DFT results

tetragonal (P42/nmc) Hf0.5Zr0.5O2 doped with Ge on 6.25% of the cation sites, plus uncompensated vacancies on 1.56% of the O sites, stress-free, one quasi-random Hf15Zr15Ge2O63 cell; r²SCAN+rVV10 (remark: this method missed its lab check; the tetragonal cell is distorted, and is tetragonal only on average; functionals disagree widely); average clamped static dielectric constant 42.5; minimum principal value of the static relative permittivity tensor at fixed strain 20.5; middle eigenvalue of the static dielectric tensor at fixed strain 39.8; largest principal static ε_r at constant strain 67.1